r2SCAN+rVV10 with dielectric-dependent hybrid r2SCAN band edges gives the zinc-blende AgI(100)/chalcopyrite-type ZnSnSb2(100) heterojunction, lattice match 3 (remark: not checked against measurements) a barrier height for holes going from AgI to ZnSnSb2 of -1.19 eV and a barrier height for electrons going from ZnSnSb2 to AgI of 1.46 eV.
r2SCAN+rVV10 with HSE06 band edges predicts that the mullite-type Bi2Al4O9(001)/tetragonal Pb2ZrTiO6(110) [perovskite (100)] heterojunction (remark: this method missed its lab check) has a barrier height for holes going from Bi2Al4O9 to Pb2ZrTiO6 of -0.05 eV and a barrier height for electrons going from Pb2ZrTiO6 to Bi2Al4O9 of 0.65 eV.
r2SCAN+rVV10 with HSE06 band edges predicts that the hexagonal CuScO2(11-20)/tetragonal AlInP2(001) [zincblende (100)] heterojunction (remark: this method missed its lab check) has a barrier height for holes going from CuScO2 to AlInP2 of -1.19 eV and a barrier height for electrons going from AlInP2 to CuScO2 of 0.27 eV.
r2SCAN+rVV10 with HSE06 band edges predicts that the tetragonal ZnGeAs2(101)/tetragonal AgInS2(101) heterojunction, lattice match 2 (remark: this method missed its lab check) has a barrier height for holes going from ZnGeAs2 to AgInS2 of 0.64 eV and a barrier height for electrons going from AgInS2 to ZnGeAs2 of 0.21 eV.
r2SCAN+rVV10 with HSE06 band edges gives the orthorhombic ZnSb(010)/monoclinic BiSe2(100) heterojunction a barrier height for holes going from ZnSb to BiSe2 of 0.47 eV and a barrier height for electrons going from BiSe2 to ZnSb of 0.34 eV.
r2SCAN+rVV10 with HSE06 band edges gives the spinel MgSc2S4(100)/tetragonal Ca4Sb2O(001) heterojunction (remark: this method missed its lab check) a barrier height for holes going from MgSc2S4 to Ca4Sb2O of -2.14 eV and a barrier height for electrons going from Ca4Sb2O to MgSc2S4 of -0.89 eV.
r2SCAN+rVV10 with HSE06 band edges predicts that P41212 TeO2(110) on P-3m1 ZrSe2(0001) has a barrier height for holes going from TeO2 to ZrSe2 of -0.15 eV and a barrier height for electrons going from ZrSe2 to TeO2 of 3.13 eV.
r2SCAN+rVV10 with HSE06 band edges predicts that the SiC(111)B (F-43m)/monoclinic V2O5(001) heterojunction has a barrier height for holes going from SiC to V2O5 of 1.52 eV and a barrier height for electrons going from V2O5 to SiC of 0.91 eV.
r2SCAN+rVV10 with HSE06 band edges predicts that the tetragonal BaTiO3(110)/tetragonal Ga2AsP(100) [zincblende (110)] heterojunction has a barrier height for holes going from BaTiO3 to Ga2AsP of -3.16 eV and a barrier height for electrons going from Ga2AsP to BaTiO3 of -1.64 eV.
HSE06 predicts that the tetragonal AgInS2(101)/tetragonal ZnSnAs2(101) heterojunction, lattice match 2 (remark: this method missed its lab check) has a barrier height for holes going from AgInS2 to ZnSnAs2 of -0.50 eV and a barrier height for electrons going from ZnSnAs2 to AgInS2 of 0.29 eV.
r2SCAN+rVV10 with HSE06 band edges predicts that the cubic InSb(100)/chalcopyrite AgInTe2(001) heterojunction, lattice match 2 (remark: not checked against measurements) has a barrier height for holes going from InSb to AgInTe2 of 0.18 eV.
r2SCAN+rVV10 with HSE06 band edges gives the SiO2(100) (P4_12_12)/pyrite-type PtAs2(110) heterojunction a barrier height for holes going from SiO2 to PtAs2 of -3.51 eV and a barrier height for electrons going from PtAs2 to SiO2 of 3.40 eV.